We ran scalar-relativistic r²SCAN on a neutral Be atom interacting with a neutral Ir atom in vacuum (lowest-lying electronic state obtained) and found that its highest occupied molecular orbital (HOMO) energy at r = 0.15 Å is -3.07 eV, its highest occupied molecular orbital (HOMO) energy at r = 0.2 Å is -3.11 eV, its highest occupied molecular orbital (HOMO) energy at r = 0.25 Å is -3.13 eV, its highest occupied molecular orbital (HOMO) energy at r = 0.3 Å is -3.18 eV, its highest occupied molecular orbital (HOMO) energy at r = 0.35 Å is -3.27 eV and its highest occupied molecular orbital (HOMO) energy at r = 0.4 Å is -3.39 eV.
When a neutral Ar atom interacting with a neutral Bi atom in vacuum (lowest-lying electronic state obtained) is calculated with scalar-relativistic r²SCAN, the highest occupied molecular orbital (HOMO) energy at r = 1.3 Å is -3.37 eV, the highest occupied molecular orbital (HOMO) energy at r = 1.4 Å is -3.35 eV, the highest occupied molecular orbital (HOMO) energy at r = 1.5 Å is -3.35 eV, the highest occupied molecular orbital (HOMO) energy at r = 1.6 Å is -3.37 eV, the highest occupied molecular orbital (HOMO) energy at r = 1.8 Å is -3.46 eV and the highest occupied molecular orbital (HOMO) energy at r = 2 Å is -3.57 eV.